Computed values

DFT (LDA) run on CrB-type ScSi in Cmcm finished: DOS near EF (about ±0.2 eV) = 0.550 states/eV per atom, avg. Fermi velocity vF = 4.076 10⁵ m/s
DFT-r2SCAN run on Al₂Ni₅Mg in No. 139, lattice fixed to that of MgPt₅Al₂ (remark: doubtful: the average over energy may be far from the value at the Fermi level itself, and can even change the other way) finished: DOS near EF (about ±0.2 eV) = 0.719 states/eV per atom
DFT-r2SCAN run on InHf₂Si₂ in No. 71 finished: DOS near EF (about ±0.2 eV) = 0.361 states/eV per atom
DFT-PBEsol run on Pb₂Ta₅C₃ in No. 166, lattice fixed to that of Ta₅Al₂C₃ finished: DOS near EF (about ±0.2 eV) = 0.388 states/eV per atom
r2SCAN+rVV10 run on Mg₂Ca₆N in No. 225 finished: DOS near EF (about ±0.2 eV) = 0.795 states/eV per atom
DFT-PBEsol run on Al₃Ga₂PdHg₃ in No. 189, lattice fixed to that of Mg₃PdGa₂Al₃ finished: DOS near EF (about ±0.2 eV) = 0.361 states/eV per atom, elastic stiffness constant C11 = 111.1 GPa, elastic stiffness constant C12 = 113.1 GPa, elastic stiffness constant C13 = 91.56 GPa, elastic stiffness constant C33 = 109.0 GPa, elastic stiffness constant C44 = -5.00 GPa
WC run on GaMnHfC in No. 187 finished: DOS near EF (about ±0.2 eV) = 0.594 states/eV per atom, spin polarization near EF = -22.10 %, max. atomic spin moment ms = 1.281 μ_B, MAE per atom (> 0 for easy axis) = -0.122 meV per atom, uniaxial magnetocrystalline anisotropy constant Ku (positive for easy axis) = -1.487 MJ/m³, orbital magnetic moment of the most magnetic element = 0.015 μ_B
WC run on MoIrRh3Ni3 in P-4m2 finished: DOS near EF (about ±0.2 eV) = 1.606 states/eV per atom